## oxygen atom transfer between RhCl(CO) and N$_{2}$O to give RhOCl(CO) and N$_{2}$ in the gas phase
PW6B95-D3(BJ)//ωB97X-D3(BJ) results
remark: the same calculation in ωB97M-V missed its lab check on transition metals' reaction enthalpies
ΔH of reaction at 298 K: -116.8 kJ/mol

## gas-phase formation of ScHBr$_{2}$ and SiH$_{3}$SiH$_{2}$Br from ScBr$_{3}$ and Si$_{2}$H$_{6}$ via ligand exchange
CCSD(T)//ωB97X-D3(BJ) results
remark: not checked against measurements
ΔH of reaction at 298 K: 143.9 kJ/mol

## gas-phase reaction Al(CH3)2I → Al(CH2)I + CH4
RPBE//PBE0-D3(BJ) results
remark: not checked against measurements
molar reaction enthalpy at 298 K: 243.3 kJ/mol

## the gas-phase protolysis AlF3 + HN(CH3)2 → Al(N(CH3)2)F2 + HF
PW6B95-D3(BJ)//ωB97X-D3(BJ) results
ΔH of reaction at 298 K: 77.9 kJ/mol